According to PBEsol, a (100) film of Ti2ZnAl3 (about 8 Å thick (on the ordered crystal's own axes), with Sn for the outermost Al) has a mean distance to the nearest neighbour of 2.721 Å, a height between the outermost atoms of 6.987 Å and a distance from a replaced site to the nearest atom of the rest of the film of 2.789 Å.
According to r2SCAN+rVV10, the Sn_Bi defect in Bi2 Li1 O6 Ru1 (space group P2_1/c, No. 14) (1 in 8) (remark: not the ground state) has a net spin moment of the cell of 11 μB and a largest spin moment on one atom of 1.621 μB.
According to r2SCAN, the (110) surface of Ag1 Ca1 Ga1 Mg1 (space group F-43m, No. 216) (12.2 Å film) has a work function of 3.39 eV.
At the LDA level, the neutral V_As defect (site 1 of 3) in As3 Nb4 P3 Ta2 (space group Imm2, No. 44) (48-atom cell, from the pure elements) (remark: doubtful: it includes the strain energy of another functional's geometry) shows a formation energy of 4.51 eV.
At the optB88-vdW level, Al5P2AsSb2 (space group Imm2) shows a computed band gap of 0.83 eV.
At the PBEsol level, Al8 Rh2 Ti1 (space group Immm, No. 71) shows a density of states within about 0.4 eV of the Fermi level of 0.367 states/eV per atom.
At the r2SCAN level, the (010) surface of ordered Cd0.25Zn0.75Se0.5Te0.5 (space group Cm, No. 8) (4.2 Å film) shows an electron affinity of 3.05 eV.
According to PBEsol, the Sn_In defect in In1 Ir2 Zr1 (space group I4/mmm, No. 139) (1 in 8) has a density of states within about 0.4 eV of the Fermi level of 0.272 states/eV per atom.
According to rev-vdW-DF2, ordered Cs0.75K0.25NaSe0.5Te0.5 (space group I4mm, No. 107) has a mean electron effective mass of 0.23 electron masses.
At the r2SCAN level, the (110) surface of BaMg3Ga2 (space group C2/m) (8.8 Å film) shows a density of states within about 0.2 eV of the Fermi level of 0.602 states/eV per atom.
At the PBEsol level, the (110) surface of PdAg8 (space group I4/mmm) (12.1 Å film) shows a computed band gap of 0.00 eV.
According to r2SCAN, the In_Si defect in Fe1 Mn1 Si2 (space group Fm-3m, No. 225) (1 in 16) has a density of states within about 0.4 eV of the Fermi level of 0.598 states/eV per atom and a spin polarisation near the Fermi level of -44.52 %.
At the PBEsol level, the Au_Pd defect (site 2 of 2) in Ag3 Ni1 Pd2 Sn2 (space group Pm, No. 6) (1 in 8) shows a density of states within about 0.4 eV of the Fermi level of 0.475 states/eV per atom.
According to LAK, the (11-20) surface of ordered In0.8Ga0.2As (space group R3m, No. 160) (6.4 Å film) has an ionization potential of 5.20 eV.
According to optB88-vdW, the (11-20) surface of Al2 In3 N2 P3 (space group R3m, No. 160) (5.7 Å film) has an ionization potential of 5.32 eV.
According to r2SCAN+SOC, the (100) surface of Ga2 Ge1 Mg1 N4 (space group I-42m, No. 121) (11.4 Å film) (remark: doubtful: it includes the strain energy of another functional's geometry) has a surface energy of 3.33 J/m².
According to PBEsol, the (100) surface of Ag1 Ga1 S4 Zn2 (space group I-42m, No. 121) (5.5 Å film) has a surface energy of 0.75 J/m².
According to HSE06, Br1 Cs1 F1 (space group I4/mmm, No. 139) has a shear modulus (Hill average) of 6.66 GPa, a Young's modulus (Hill average) of 17.66 GPa, an elastic constant C11 of 23.53 GPa, an elastic constant C12 of 10.60 GPa, an elastic constant C13 of 11.38 GPa and an elastic constant C33 of 45.09 GPa.
At the r2SCAN level, Ti substituting for Cu in wurtzite-stannite Cu2ZnGeS4 (space group Pmn21) (1 in 8) (remark: doubtful: the cells may differ in a second way, such as a distortion that only some of them made, so their differences needn't come from the stated change) shows a net spin moment of the cell of 1 μB and a largest spin moment on one atom of 0.704 μB.
According to HSE06, Bi substituting for Sn (next to 1 Ge, 2 Si and 1 Sn) in Sn2GeSi2 (space group P-1) (1 in 12) has a density of states within about 0.4 eV of the Fermi level of 0.149 states/eV per atom.
According to PET-OMat-S+D3(BJ) (machine-learned potential), Hf1 S3 Se3 Ti1 Zr1 (space group R3, No. 146) has a bulk modulus of 41 GPa.
At the PBEsol level, Br4 Cs1 In1 K2 (space group I4/mmm, No. 139) shows an elastic Debye temperature of 136.9 K.
According to PBEsol, the (010) surface of NaLiTe (space group Pnma) (9.1 Å film) has an ionization potential of 4.58 eV.
According to PBEsol, the (10-10) surface of Cd1 Cu1 Gd1 (space group P-62m, No. 189) (6.4 Å film) has a mean distance to the nearest neighbour of 2.758 Å, a distance between the film's outermost nuclei of 4.953 Å and a shortest distance between two atoms of 2.659 Å.